rVV10 run on AsP3 (space group Cm), sheet, 3 layers (remark: doubtful) finished: CBM depth below vacuum = 5.1 eV
HSE06 run on YCuP, film, in (11-20) orientation,, ~8 Å thick, indexed on the ordered crystal's axes finished: electronic density of states near the Fermi level (within about 0.2 eV) = 0.552 states/eV per atom
r2SCAN-L run on rhombohedral V3Ru2Fe2 (space group R-3m) finished: electronic density of states near the Fermi level (within about 0.2 eV) = 0.994 states/eV per atom, spin polarization near E_F = 9.45 %, maximum atom-resolved spin moment = 2.312 Bohr magnetons
N12 run on Cr5Al (space group Cmmm), (010) surface, 12.1 Å film (remark: doubtful) finished: electron work function = 4.5 eV
rev-vdW-DF2 run on monoclinic ordered Ba0.5Ca0.5B2F8 (space group C2/m) finished: mean atomic volume = 12 Å3/atom
HSE06 run on tetragonal PdSi3P4 (space group I-42m), Ge substitutional on Si (site 2 of 2), 1-in-12 replacement finished: computed largest spacing between adjacent energy levels near the Fermi level = 0.993 eV, computed gap between the highest occupied and lowest unoccupied levels = 0.993 eV
PBEsol+D3(BJ) run on monoclinic Sr2GeO4 (space group P2_1/c), Bi substitutional on Sr (8-fold site), 1-in-8 replacement (remark: doubtful: it includes the strain energy of another functional's geometry) finished: substitutional energy = 6.7 eV
PBEsol run on tetragonal VRuNiGa (space group I-4m2), (100) surface, 7.6 Å thick film finished: computed band gap E_g = 0.0 eV
LDA run on BaGeP2 (space group I-42d), (110) surface, 20.3 Å film finished: VBM depth below vacuum = 3.9 eV
rev-vdW-DF2 run on orthorhombic Ir2Ni (space group Immm), (110) surface, 13.0 Å thick film finished: electronic density of states near the Fermi level (within about 0.2 eV) = 1.225 states/eV per atom
HSE06 run on HfTa2TiSe8, I substituting for Se (site 1 of 8) in a sheet, 1 in 32 (remark: doubtful) finished: electron work function = 5.2 eV
LDA run on Ti4O (space group Pmmm) finished: electronic density of states near the Fermi level (within about 0.4 eV) = 0.752 states/eV per atom
r2SCAN+rVV10 run on Ga8Te5S3 (space group P3m1) finished: computed largest spacing between adjacent energy levels near the Fermi level = 0.368 eV, computed gap between the highest occupied and lowest unoccupied levels = 0.368 eV
r2SCAN+SOC run on rhombohedral ordered In0.5Ga0.5As (space group R-3m), (11-20) surface, 5.8 Å thick film (remark: doubtful: it includes the strain energy of another functional's geometry) finished: surface energy σ = 0.6 J m⁻²
vdW-DF2 run on tetragonal Nb2VRh (space group P4_2/mmc) finished: electronic density of states near the Fermi level (within about 0.4 eV) = 1.100 states/eV per atom
r2SCAN+rVV10 run on hexagonal Y3IrNi2Al3 (space group P-62m), (10-10) surface, 18.1 Å thick film finished: electron work function = 3.2 eV